DFT results

Task: estimate the r²SCAN result for germanium hopping between interstitial positions in tetragonal tantalum nitride (Ta$_{4}$N$_{5}$) (I4/m).
Answer: q$_{Bader}$(Ge) at the transition state 1.30 e, magnetic moment of Ge at the transition state 0 μB, relaxation volume at the saddle point 16.7 Å³ and closest Ge-N contact in the saddle-point configuration 1.99 angstrom